DFT results

In₄BP₃As₂ [Imm2, no. 44] by DFT (LDA) (remark: doubtful: the gap is so narrow that the bands may be crossed or inverted) => computed direct gap Eg,dir 0.098 eV
Ag2ZnSnS4 [C2] by DFT-PBEsol => computed energy band gap 0.40 eV
CrTi₄C₂N₃ [I4mm, no. 107] by MACE-MPA-0 (machine-learned potential) (remark: not the ground state) => B0 254 GPa
RhIrMn₃S₈ [Cm, no. 8], at a pressure of 4 GPa by DFT-r2SCAN => volume 17.7 Å³/atom